DFT results

With DFT (PBEsol), we obtain for Ag<sub>4</sub>Pd in Ccce, No. 68 (on the lattice of Ag4In) a density of states within about 0.2 eV of the Fermi level of 0.316 states/eV per atom.